Calculated properties

- delafossite CuScO2 (space group R-3m, #166), -2.4% uniaxial strain along [1-100], other dimensions held: r²SCAN (remark: without LO-TO splitting) highest-frequency Γ mode without LO–TO splitting 716 cm-1